Calculated properties

C5 Nb2 Si3 (#8), neutral C vacancy (V_C) (site 2 of 3), 30-atom supercell, referenced to the pure elements / PBEsol / formation energy: 0.36 eV
B2 CoFe (Pm-3m), neutral Co-on-Fe antisite, 32-atom cell, Fe-rich / PBE / formation energy: 0.52 eV
Li2 Nb1 O6 Ta1 (#146), neutral Nb vacancy (V_Nb), 40-atom supercell, referenced to the pure elements / PBEsol / formation energy: 17.89 eV
rutile-type vanadium difluoride, neutral F vacancy (Vac_F), +0.5% biaxial (001) strain, 24-atom supercell, F-rich conditions / PBEsol / formation energy: 5.64 eV
15R-carborundum, neutral antisite Si on the C sublattice (Si_C) (site 3 of 5), 40-atom supercell, Si-rich conditions / PBE (remark: doubtful: it includes the strain energy of another functional's geometry) / formation energy: 4.66 eV
As1 Ga4 In2 Sb5 (#6), neutral Sb vacancy (V_Sb) (site 2 of 5), 24-atom supercell, referenced to the pure elements / SevenNet-0 (machine-learned potential) / formation energy: 1.78 eV
Re2C (P63/mmc), neutral Re vacancy, 24-atom cell, C-rich / r2SCAN / formation energy: 4.54 eV
O7 Sc1 Si2 Y1 (#5), neutral interstitial Li atom (Liᵢ), 33-atom supercell, referenced to the pure elements / r2SCAN / formation energy: 1.50 eV
beta-gallium sesquiselenide, neutral Se vacancy (V_Se) (site 3 of 3), 30-atom supercell, Se-rich conditions / PBE+rVV10L (remark: doubtful: it includes the strain energy of another functional's geometry) / formation energy: 2.46 eV
Ba2 O9 Sr1 Ti3 (#99), neutral Ti vacancy (V_Ti) (site 1 of 3), 30-atom supercell, referenced to the pure elements / PBEsol / formation energy: 15.16 eV
Al3 Ga1 N4 (#31), neutral antisite Al on the Ga sublattice (Al_Ga), 32-atom supercell, referenced to the pure elements / PBE+D3(BJ) (remark: doubtful: it includes the strain energy of another functional's geometry) / formation energy: -1.96 eV
As2 B5 N3 (#160), neutral N vacancy (V_N) (site 3 of 3), 40-atom supercell, referenced to the pure elements / PET-MAD-S 1.6 (machine-learned potential) / formation energy: 2.26 eV